DFT results

According to r2SCAN + transition-state theory, an O vacancy holding one H in amorphous In-Si oxide (In:Si = 5:1) (mean over sites) (remark: a learned potential made the glass; not checked against measurements; in r2SCAN it would probably ionise first at some sites) has a log10 hopping rate [s⁻¹], easiest (lowest-E_a) H hop among metals, charge +1, 100 °C of -4.7, a log10 hopping rate [s⁻¹], easiest (lowest-E_a) H hop among metals, charge +1, 250 °C of 0.4 and a log10 hopping rate [s⁻¹], easiest (lowest-E_a) H hop among metals, charge +1, 400 °C of 3.3. At the r2SCAN+rVV10 level, the band of the antisymmetric deformation of CH3 bonded to C (mixed with the scissor of CH2 bonded to C and N; 5 modes per cell) at the reacting site after the step O-H* + SiMe3(NEt2) → O-SiMe2(NEt2)* + CH4 on amorphous SiO2 with 4.1 OH per nm² (1.5 nm² cell) (remark: not checked against measurements; one small patch, and a learned potential made the glass; the product may have lower forms) shows an IR intensity per cell with the field normal to the surface of 8.7 km/mol. At the PBEsol level, ZrAl3 [I4/mmm] (D023 structure, in tension along [100], other stresses relaxed) (remark: the same calculation in r2SCAN missed its lab check; in r2SCAN an instability sets in before the peak) shows an ideal tensile strength (ITS, first local maximum in true stress) of 20.7 GPa. According to HSE06 ΔSCF on r2SCAN+rVV10 geometries, a surface Hf atom (bonded to 6 O, and to O of the adsorbate; 2.0 Å below the adsorbate-free surface's top heavy atom) beside intact adsorbed iPrOH on hydroxylated monoclinic HfO2(-111), with 2.3 terminal OH, 2.3 bridging OH and 2.3 H2O per nm² (coverage 0.76 per nm²) (remark: its lab check passed, but had no case like this; its calibration, in a metal, may not carry over; less sure for a transition metal in a compound) has a Hf 4f7/2 core ionization energy (relative to the vacuum level of the surface with no adsorbate, calibrated using one experimental peak) of 21.14 eV.